Computed values

Compound  Case  Functional  Remark  Al-I distance in the transition state (breaking bond) [Å]  Magnitude of the transition state's imaginary frequency (rigid slab) [cm-1]  Net Bader charge on the adsorbate in the transition state [e]  Zero-point correction to the forward barrier [eV]
cleavage of AlCl3I* into AlCl3* and I* on Al/Cu-terminated η2-CuAl(001) (setting with b shortest and a longest)  -  rev-vdW-DF2  -  3.42  32  -1.19  0.00
AlI3(ads) → AlI2(ads) + I(ads) on Al3Ti(110) (Al termination, Br precoverage 8.6 nm⁻²)  slab cell with a surface area of 1.4 nm²  rev-vdW-DF2  the layer has a lower arrangement that the search missed; the surface itself rearranges; counts from the reactant's rearranged layer; the top may be too high, as its layer is in a higher form than the reactant's; may include a further rebuilding of the surface  3.16  33  0.15  -0.01
AlI(ads) → Al(ads) + I(ads) on NiAl(100) (Al termination)  -  rev-vdW-DF2  -  3.13  34  -0.58  -0.01